First-principles data

When ZnYSbO (space group P4/nmm) is calculated with HSE06, the calculated widest gap near the Fermi level is 0.788 eV and the calculated gap between filled and empty levels is 0.788 eV.